DFT results

MgZnSi2O6 (space group R3, no. 146), +1% (10-10) biaxial strain | MACE-MPA-0 (machine-learned potential) | total energy per atom referenced to zero strain 1.891 meV/atom | avg. in-plane stress (+ = tension) 3.230 GPa
melilite-type Ba2CdGe2O7 | DFT (PBEsol) | me* 0.37 m0
LuNbO4 (space group P-4m2, no. 115) | revTPSS | average volume per atom 10.9 Å³/atom
Ag5SnPbO6 (space group P312), -2.25% uniaxial strain along [11-20] | MACE-MPA-0 (machine-learned potential) | total energy per atom referenced to zero strain 1.939 meV/atom | longitudinal stress in uniaxial tension (+) or compression (−) -1.857 GPa
CdMg3S3Te (space group P3m1, no. 156), +2% (0001) biaxial strain | HSE06@PBE | calculated VBM–CBM gap 1.88 eV
YScSi2O7 (space group C2/c, no. 15), C2 ordered phase, 33% dissimilar pairs | MACE-MPA-0 (machine-learned potential) | polycrystalline shear modulus in the Voigt-Reuss-Hill approximation 61.05 GPa | Hill-averaged Young's modulus 160.7 GPa | max. Γ phonon freq. (computed cell) 1059 cm^-1 | total energy minus that of the C2 configuration in which 100% of pairs are unlike 19.67 meV/atom | isotropic Poisson ratio (VRH) 0.316 | polycrystalline longitudinal sound velocity 7.944 km s⁻¹
Sn2PtS5Se (space group Cm), +3% biaxial strain in the (100) plane | SevenNet-0+D3(BJ) (machine-learned potential) | average volume per atom 21.7 Å³/atom
pilsenite (Bi4Te3), +1.5% (0001) biaxial strain | DFT (PBE) | total energy per atom referenced to zero strain 2.853 meV/atom | avg. in-plane stress (+ = tension) 0.840 GPa